Task: estimate the r2SCAN meta-GGA result for a (101)-oriented surface of tetragonal Cr2Mn3V (space group P4/mmm) (8.0 Å thick film).
Answer: mean distance to the nearest neighbour 2.295 Å, distance between the film's outermost nuclei 6.897 Å and shortest distance between two atoms 2.136 Å

Task: estimate the HSE06 hybrid DFT result for the (11-20) surface of CeTi2O6 (space group P-31m) (10.1 Å film).
Answer: mean distance to the nearest neighbour 1.894 Å, distance between the film's outermost nuclei 9.307 Å and shortest distance between two atoms 1.805 Å